We ran DFT-HSE06 on a C interstitial in monoclinic hafnia (M_tot = 1 μ_B at q = +3, M_tot = 0 μ_B at q = +2, metastable state at q = +3) (remark: one charge is never the lowest (negative U); the host also self-traps holes; such energies were too low in their lab check) and found that its vertical optical ionization energy, hole to the valence band, initial charge state +3 is 2.44 eV.
When interstitial N in β-Si3N4 (P63/m) (net spin 0 μB at charge -1 and 1 μB at charge -2, in a metastable form at charge -1) is calculated with DFT-HSE06 (remark: one charge is never the lowest (negative U); such energies were too low in their lab check), the vertical photoionization energy for electron emission from charge state -2 is 3.88 eV and the Eem for hole capture at q = -2 (vertical, if radiative) is 1.89 eV.